DFT results

An ultrathin sheet of monoclinic molybdenum sulfide selenide (C2/m) (2 monolayers) was studied in HSE06@PBE, where its electron affinity χ equals 3.66 eV.
Within PBE+rVV10L, TiTaNbC3 (P3m1) is found to have a density of states within about 0.4 eV of the Fermi energy of 0.325 states/eV per atom.
tetragonal Mo₃Re (P4/mmm) was studied in SevenNet-l3i5 (machine-learned potential), where its E_f equals 0.03 eV atom⁻¹.
As substituting for Si (As(Si)) (site 3 of 3) in trigonal ordered Ge₀.₇₅Si₀.₂₅ (P3m1) (1/9 substitution) was studied in DFT-PBEsol, where its computed energy gap between occupied and unoccupied states equals 0.000 eV.
Within optB88-vdW, a neutral O monovacancy (V(O)) (4-fold site) in m-zirconia (24-atom supercell, Zr-rich conditions) (remark: doubtful: it includes the strain energy of another functional's geometry) is found to have a formation energy of 0.89 eV.
A sheet of W2Se3S (Cm) (1 layer) was studied in r2SCAN+D3(BJ), where its mean nearest-neighbour distance equals 2.468 angstrom, its thickness d from the bottommost to the topmost atom equals 3.384 angstrom, its cell parameter a equals 3.269 angstrom and its b equals 5.659 angstrom.
Within AM05, monoclinic ordered Al₀.₅Ga₀.₅As(010) (Cm) (slab thickness = 7.9 Å) is found to have an electron affinity χ of 3.57 eV.
tetragonal Cd₃SeTe₂(100) (I4̄m2) (slab thickness = 6.7 Å) was studied in MACE-MPA-0 (machine-learned potential), where its surface energy equals 0.20 J/m^2.
alpha-lithium oxide(111) (slab thickness = 13.4 Å) was studied in HSE06@PBE, where its electron affinity χ equals 0.90 eV.
Within PET-OMAD-S (machine-learned potential), a neutral Sn monovacancy (V(Sn)) (site 1 of 2) in orthorhombic Ni₃AgCu₂Sn₂ (Cmmm) (32-atom supercell, referenced to the pure elements) is found to have a formation energy of 2.00 eV.
monoclinic PdNi₃Si₄(010) (P2₁/m) (slab thickness = 5.1 Å) was studied in DFT-r2SCAN (remark: doubtful: it includes the strain energy of another functional's geometry), where its surface energy equals 1.71 J/m^2.
Within r2SCAN+rVV10, an ultrathin sheet of rhombohedral GeSb₂Se₂Te₂ (R3m) (2 monolayers) (remark: doubtful) is found to have a VBM depth below vacuum of 5.20 eV.
Within DFT-HSE06, triclinic HfGeSi₂N₄O₂ (P1) is found to have a computed VBM–CBM gap of 5.16 eV.
rhombohedral InAlPAs(112̄0) (R3m) (slab thickness = 8.1 Å) was studied in DFT-HSE06, where its VBM depth below vacuum equals 5.71 eV.
Within DFT-r2SCAN, orthorhombic copper gallium oxide(100) (Pna2₁) (slab thickness = 8.0 Å) is found to have an electron affinity χ of 4.68 eV.
Within DFT-HSE06, InAlPSb (P1) is found to have a computed largest spacing between adjacent energy levels near the Fermi level of 0.770 eV and a computed energy gap between occupied and unoccupied states of 0.770 eV.